Calculated properties

PBE0-D3(BJ) predicts that the gas-phase reaction BCl2(Me-amd) → BCl2 + Me-amd (Me-amd: N,N'-dimethylacetamidinato) has a minimum B-N distance to the leaving ligand in the reactant of 1.567 Å, a longest B-N bond length to the leaving ligand in the reactant of 1.570 Å, a total Mayer-Wiberg bond order to the leaving ligand of 1.51, a Σq_Bader over the atoms of the leaving ligand, reactant state of -0.68 e and an unrelaxed electronic dissociation energy of 662 kJ/mol.